DFT results

[HSE06 hybrid DFT] Ba8Ni3Pt (R-3m): calculated band-gap energy = 0.00 eV
[r²SCANh] tetragonal LiBS2 (I-42d): calculated band-gap energy = 3.35 eV